Calculated properties

Compound; Symmetry; Functional; Calculated lowest direct bandgap [eV]
Cd₄Se₃Te; Cm; vdW-DF-cx; 0.258